Calculated properties

Calculations on the (10-10) surface of YGa2 in P6/mmm (ending in half a plane of Y over Ga) with DFT-r2SCAN yield a vacuum work function of 3.1 eV. Calculations on the (001) face of orthorhombic potassium tetrafluorocuprate(II) (K2CuF4) in Cmce, orthorhombic (terminated by F over K2CuF2, from the bulk band edges) with DFT-HSE06 yield a CBM depth below vacuum of 2.8 eV.